the (11-20) AgPt3 surface (R-3m, #166) (4.1 Å thick film) was studied in v2-sregTM, where its density of states within about 0.2 eV of the Fermi level equals 1.641 states/eV per atom.

The (110) surface of Ca3Pd2As4 (C2/m) (8.1 Å film) was studied in optB88-vdW, where its calculated band gap equals 0.00 eV.